Simulation summary

Formula & Symmetry & Case & Functional & Result & experiment \\
\hline
orthorhombic O4Sn3Zn & Pmm2 & - & PBEsol & orientationally averaged effective hole mass (harmonic average) 0.561 m0 & - \\
monoclinic ordered Au2PbAs0.5PSb0.5 & Cm & - & PBEsol & density 10.22 g/cc; average distance from each atom to its closest neighbor 2.457 Å; a-axis lattice constant 11.75 Å; unit-cell parameter b 3.436 Å; c-axis length 11.76 Å; cell angle beta (conventional cell) 91.30 deg & - \\
tetragonal AlZr & P4/mmm & - & r²SCAN+rVV10 & density of states within about 0.4 eV of the Fermi energy 0.651 states/eV per atom; intraband plasma frequency ωp (isotropic average) 5.506 eV; ab-plane unscreened plasma frequency 5.816 eV; c-axis unscreened plasma energy 4.829 eV; directionally averaged resistivity–mean free path product 9.637 10⁻¹⁶ Ω m²; (ρλ)_ab 8.561 10⁻¹⁶ Ω m² & - \\
(001) B1 InN surface & - & t_film = 13.9 Å & revPBE & calculated band gap Eg 0.00 eV & bulk InN (phase not stated): band gap 0.7 eV (approximate, revised value) \\
Ca4SiGe & P4/mmm & (101) surface, 16.4 Å film & PBEsol & average distance from each atom to its closest neighbor 3.074 Å; slab thickness d between the centres of the outermost atoms 14.36 Å; minimum distance between any two atoms 3.058 Å & - \\
monoclinic MoTe4Zr & P2_1/m & neutral vacant tellurium site (site 1 of 4), 24 atoms/cell & rVV10 & density of states within about 0.4 eV of the Fermi energy 0.541 states/eV per atom & - \\
Sn2Si3C4Ge & R3m & (11-20) surface, 5.1 Å film & PBEsol & work function Φ 4.77 eV & - \\
orthorhombic ordered W0.5Mo0.5O3 & Pmn2_1 & 2D sheet, 2L & r²SCAN+rVV10 & calculated minimum direct energy gap 2.535 eV & - \\